Task: estimate the r2SCAN+U result for orthorhombic Na₂NiTiO₄ in Pbcm, No. 57.
Answer: maximum magnetic moment on an individual atom 1.68 Bohr magnetons, magnetisation μ_0M 0.00 T and energy of the lowest non-ferromagnetic order relative to the ferromagnetic state -2 meV per magnetic atom

Q: What does r²SCAN give for tetragonal Sc₄TiN₅ in I4/m, No. 87?
A: The mean atomic volume is 10.9 Å³ per atom.